Computed values

1. alpha-cristobalite SiO₂ (101) surface carrying 4.9 × 10¹⁴ single silanols/cm², band of the rock of CH3 bonded to C (the highest in wavenumber of 5 such; 2 modes per cell) at the reacting site after the step O-SiMe3* + [AlMe2(OiPr)]2 → O-Al2Me3(OiPr)2* + SiMe4 (earlier: SiMe3(NMe2) binds at O-H and loses NMe2 as HNMe2), in-plane cell area of 1.6 nm²: rev-vdW-DF2 (remark: such values missed their lab check in r2SCAN+rVV10; the product may have lower forms) harmonic band position averaged over modes with intensities as weights 1160 1/cm